Within HSE06, a C dopant on an O site in α-aluminum(III) oxide in R3̄c (charge +3, spin 1/2, about C1 symmetry, nucleus: O with 4 Al at 1.84 to 1.97 Å, 2.61 Å from the atom with the most spin) is found to have a smallest-magnitude principal value of the ¹⁷O hyperfine tensor of -5.23 MHz, an intermediate-magnitude principal value of the ¹⁷O hyperfine tensor of -5.38 MHz, a principal component of A(¹⁷O) with the largest absolute value of -20.9 MHz and an A_iso^core(¹⁷O) of 3.87 MHz.
Within HSE06, Pb on Si's site in alpha-quartz SiO2 in P3221 (charge +1, spin 1/2, about C1 symmetry, nucleus: O with 2 Si at 1.59 to 1.64 Å, 2.49 Å from the atom with the most spin) (remark: HSE06, which gave the structure, may spread the hole too far) is found to have a smallest-magnitude principal value of the ¹⁷O hyperfine tensor of 10.7 MHz, an intermediate-magnitude principal value of the ¹⁷O hyperfine tensor of 11.0 MHz, a principal component of A(¹⁷O) with the largest absolute value of -34.5 MHz and an A_iso^core(¹⁷O) of 12.5 MHz.
Within HSE06, a complex of an O vacancy and a C dopant on an O site in monoclinic hafnium(IV) oxide (charge -1, spin 1/2, on the O site with 4 Hf at a mean 2.20 Å and the O site with 3 Hf at a mean 2.08 Å, about C1 symmetry, nucleus: O with 4 Hf at 2.10 to 2.26 Å, 2.1 Å from the atom with the most spin) is found to have a smallest-magnitude principal value of the ¹⁷O hyperfine tensor of -6.15 MHz, an intermediate-magnitude principal value of the ¹⁷O hyperfine tensor of -6.35 MHz, a principal component of A(¹⁷O) with the largest absolute value of -11.2 MHz and an A_iso^core(¹⁷O) of 0.95 MHz.